Simulation summary

tetragonal BaC$_{4}$O$_{4}$ (space group #140); DFT (r2SCAN); density 3.29 g/cm3; E$_{hull}$ (compound itself excluded from the hull) 320 meV atom⁻¹; cohesive energy (E$_{coh}$) 6.14 eV/atom
hexagonal Mn$_{2}$RhSb$_{3}$ (space group #182); DFT (r2SCAN); density 7.80 g/cm3; cohesive energy (E$_{coh}$) 3.55 eV/atom; N(E$_{F}$) 0.422 per eV per atom
orthorhombic SrFe$_{2}$Se$_{4}$ (space group #40); r2SCAN+rVV10; density 4.73 g/cm3; cohesive energy (E$_{coh}$) 4.16 eV/atom
orthorhombic Sr$_{2}$CoGaO$_{5}$ (space group #62); r2SCAN+U; density 5.28 g/cm3; E$_{hull}$ (compound itself excluded from the hull) 3 meV atom⁻¹
orthorhombic NbNS (space group #59); DFT (r2SCAN); density 4.29 g/cm3; E$_{hull}$ (compound itself excluded from the hull) 52 meV atom⁻¹
tetragonal BeP$_{2}$O$_{6}$ (space group #98); DFT-PBE; density 1.27 g/cm3; E$_{hull}$ (compound itself excluded from the hull) 112 meV atom⁻¹; cohesive energy (E$_{coh}$) 5.46 eV/atom
tetragonal CoF$_{4}$ (space group #109); r2SCAN+U; density 4.12 g/cm3
CsHoS2 (space group R-3m); r2SCAN+rVV10; density 5.33 g/cm3; E$_{hull}$ (compound itself excluded from the hull) -103 meV atom⁻¹
HfTi2N3Br3 (space group P21/m); DFT-PBE; density 4.59 g/cm3; E$_{hull}$ (compound itself excluded from the hull) 10 meV atom⁻¹; cohesive energy (E$_{coh}$) 5.57 eV/atom
tetragonal HgGaBS$_{4}$ (space group #82); r2SCAN+rVV10; density 5.06 g/cm3; E$_{hull}$ (compound itself excluded from the hull) 11 meV atom⁻¹; cohesive energy (E$_{coh}$) 3.73 eV/atom
MnFe3B (space group Cmcm); DFT (r2SCAN); density 7.45 g/cm3; E$_{hull}$ (compound itself excluded from the hull) 33 meV atom⁻¹; cohesive energy (E$_{coh}$) 4.84 eV/atom; N(E$_{F}$) 0.59 per eV per atom
orthorhombic MoB (space group #62); DFT (r2SCAN); density 8.54 g/cm3; E$_{hull}$ (compound itself excluded from the hull) 40 meV atom⁻¹; N(E$_{F}$) 0.52 per eV per atom; vs lab value: MoB (α, tetragonal, I41/amd): density 8.77 g/cm³ (theoretical density)
rhombohedral In$_{2}$Sn$_{7}$ (space group #166); DFT (r2SCAN); density 7.19 g/cm3; E$_{hull}$ (compound itself excluded from the hull) 93 meV atom⁻¹; cohesive energy (E$_{coh}$) 2.98 eV/atom; N(E$_{F}$) 0.51 per eV per atom
hexagonal La$_{3}$Au$_{3}$PbSn$_{2}$ (space group #186); DFT (r2SCAN); density 9.58 g/cm3; E$_{hull}$ (compound itself excluded from the hull) 17 meV atom⁻¹; cohesive energy (E$_{coh}$) 4.40 eV/atom; N(E$_{F}$) 0.08 per eV per atom
triclinic Cs$_{2}$NiReO$_{6}$ (space group #2); r2SCAN+U; density 4.81 g/cm3; E$_{hull}$ (compound itself excluded from the hull) 83 meV atom⁻¹
SrCaO2 (space group R-3m); r2SCAN+rVV10; density 4.34 g/cm3; E$_{hull}$ (compound itself excluded from the hull) 28 meV atom⁻¹; cohesive energy (E$_{coh}$) 5.60 eV/atom
monoclinic KCrSn$_{2}$O$_{6}$ (space group #10); r2SCAN+U; density 4.67 g/cm3; E$_{hull}$ (compound itself excluded from the hull) 39 meV atom⁻¹
monoclinic SrCa$_{2}$N$_{2}$ (space group #15); DFT (r2SCAN); density 3.35 g/cm3; E$_{hull}$ (compound itself excluded from the hull) 26 meV atom⁻¹; cohesive energy (E$_{coh}$) 3.94 eV/atom
ScHfTc2 (space group Fm-3m); DFT (r2SCAN); density 10.27 g/cm3; E$_{hull}$ (compound itself excluded from the hull) 115 meV atom⁻¹; cohesive energy (E$_{coh}$) 6.01 eV/atom; N(E$_{F}$) 0.93 per eV per atom
CuAu-I-type MnIr; DFT (r2SCAN); density 15.14 g/cm3; cohesive energy (E$_{coh}$) 5.65 eV/atom; N(E$_{F}$) 0.465 per eV per atom
orthorhombic Mg$_{2}$MnO$_{4}$ (space group #74); DFT (r2SCAN); density 3.88 g/cm3; E$_{hull}$ (compound itself excluded from the hull) 30 meV atom⁻¹; cohesive energy (E$_{coh}$) 5.17 eV/atom; vs lab value: Mg2MnO4 (Fd-3m): density 3630 kg/m³
tetragonal BaNi$_{2}$Sn$_{2}$ (space group #129), treated as non-magnetic; DFT (r2SCAN); density 7.37 g/cm3; cohesive energy (E$_{coh}$) 3.93 eV/atom; N(E$_{F}$) 0.674 per eV per atom
Ca2GeICl4 (space group P-3m1); r2SCAN+rVV10; density 2.99 g/cm3; E$_{hull}$ (compound itself excluded from the hull) 47 meV atom⁻¹; cohesive energy (E$_{coh}$) 4.02 eV/atom
tetragonal TiNiAl (space group #91); DFT (r2SCAN); density 5.35 g/cm3; E$_{hull}$ (compound itself excluded from the hull) 25 meV atom⁻¹; cohesive energy (E$_{coh}$) 4.86 eV/atom; N(E$_{F}$) 0.96 per eV per atom
Si3P4 (space group I-42m), no spin; DFT (r2SCAN); density 2.59 g/cm3; cohesive energy (E$_{coh}$) 4.09 eV/atom
orthorhombic K$_{2}$CuAs (space group #63); DFT (r2SCAN); density 3.24 g/cm3; E$_{hull}$ (compound itself excluded from the hull) -25 meV atom⁻¹; cohesive energy (E$_{coh}$) 2.57 eV/atom
tetragonal Sc$_{2}$OsB$_{2}$ (space group #127); DFT (r2SCAN); density 7.85 g/cm3; E$_{hull}$ (compound itself excluded from the hull) 82 meV atom⁻¹; cohesive energy (E$_{coh}$) 6.34 eV/atom; N(E$_{F}$) 0.41 per eV per atom
tetragonal BaPdF$_{4}$ (space group #140); DFT (r2SCAN); density 5.11 g/cm3; E$_{hull}$ (compound itself excluded from the hull) -10 meV atom⁻¹; cohesive energy (E$_{coh}$) 4.43 eV/atom; vs lab value: density 5.16 g/cm³ (KBrF4 type, X-ray)
zincblende BaS; r2SCAN+rVV10; density 3.28 g/cm3; cohesive energy (E$_{coh}$) 4.76 eV/atom; vs lab value: BaS (Fm-3m): density 4.25 g/cm³, cohesive energy 226 kcal/mol (298 K)
orthorhombic Cr$_{3}$GeC (space group #63); DFT (r2SCAN); density 6.77 g/cm3; E$_{hull}$ (compound itself excluded from the hull) -6 meV atom⁻¹; cohesive energy (E$_{coh}$) 4.43 eV/atom; N(E$_{F}$) 0.45 per eV per atom
rock-salt HfN; DFT (r2SCAN); density 13.80 g/cm3; cohesive energy (E$_{coh}$) 7.45 eV/atom; N(E$_{F}$) 0.30 per eV per atom; vs lab value: density 13.8 g/cm³ (cubic, 298 K), cohesive energy 7.57 eV per atom (cubic, atomization energy from thermochemical data at 298 K)
triclinic Cs$_{3}$Fe$_{4}$(PO$_{4}$)$_{4}$ (space group #1); DFT (r2SCAN); density 3.57 g/cm3; E$_{hull}$ (compound itself excluded from the hull) 36 meV atom⁻¹; N(E$_{F}$) 0.54 per eV per atom